Calculated properties

Pb2MgMoO6 (Fm-3m) | PBE | computed Eg: 1.7 eV
In₃GaSe₃S, sheet, -0.75% biaxial strain in its plane | PBEsol | effective mass of electrons: 0.21 m0
trigonal HfSnS₄ (P3̄m1), +0.5% uniaxial strain along [11-20] | PBE+D3(BJ) | computed Eg: 0.9 eV
trigonal WMo₃Se₃Te₅ (P3m1), +2.25% shear strain between [1-100] and [0001] | rev-vdW-DF2 | effective mass of electrons: 0.46 m0
rhombohedral MgCd₃MnO₆ (R3̄c) | r²SCAN | maximum atom-resolved spin moment: 2.910 Bohr magnetons
tetragonal BaCdSb₂ (I4/mmm) | PET-OMat-S (machine-learned potential) | mean atomic volume: 33 Å3/atom
HfSTe, sheet | PBEsol (remark: without LO-TO splitting) | highest optical phonon frequency at Γ: 295 1/cm
monoclinic Cd₈SSe₇ (Pm), +2.25% shear strain between [100] and [001] | PBEsol | hole effective mass (harmonic mean over directions): 0.176 m0 | strain energy: 0.572 meV per atom | σ_shear: 0.293 GPa
FePtNi2 (Pmmm), +2.4% biaxial strain in the (001) plane, other dimensions held | LDA | electronic density of states near the Fermi level (within about 0.2 eV): 1.232 states/eV per atom | average electron speed at the Fermi level: 2.419 10⁵ m/s | spin polarization near the Fermi level: -51.99 % | maximum atom-resolved spin moment: 2.738 Bohr magnetons | strain energy: 21.37 meV per atom | mean in-plane stress (negative in compression): 11.75 GPa
rhombohedral LiCrMn₃O₈ (R3m) | PBE+U | heat of formation: -2.0 eV/atom
tetragonal NiCuAl (I4mm) | PBEsol (remark: without LO-TO splitting) | highest optical phonon frequency at Γ: 313 1/cm
monoclinic PtNi₃Ge₄ (Pm) | PBEsol | mean atomic volume: 14 Å3/atom
Pb4IBr7 (Cm) | PBEsol | hole effective mass (harmonic mean over directions): 0.959 m0
ZrMoC2 (P4/mmm), -0.75% biaxial strain in the (001) plane | r²SCAN | mean atomic volume: 11 Å3/atom
Ge₂SSe, sheet, +2% uniaxial strain in its plane, at right angles to a shortest lattice vector | CHGNet 0.3.0 (machine-learned potential) (remark: doubtful: it relaxed to a cell whose proportions differ from the given one's by over 8%; without LO-TO splitting) | highest optical phonon frequency at Γ: 226 1/cm
rock-salt lead(II) selenide (Fm3̄m) | GW (G0W0 from PBEsol) | computed minimum direct band gap: 0.718 eV [experimental value: smallest direct gap = 0.29 eV (rocksalt, 300 K)]